When NiCu [Cmmm, orthorhombic] is calculated with PBEsol, the density is 9.315 g/cm³, the mean distance to the nearest neighbour is 2.423 Å, the lattice constant a is 2.580 Å, the lattice constant b is 4.101 Å, the lattice constant c is 4.119 Å and the mean distance from the Ni site to its 14 nearest neighbours is 2.585 Å.
When CuAl [R-3m, rhombohedral] is calculated with PBEsol, the bulk modulus is 121 GPa.